## A15 Ta3Sb, Sb/Ta site exchange, charge: 0
r2SCAN results
defect formation energy E_form of a closely spaced antisite pair: 2.27 eV

## tetragonal zirconium(IV) oxide, H diffusing interstitially, q = -1
r2SCAN results
remark: this method missed its lab check
three-dimensional diffusion barrier: 1.12 eV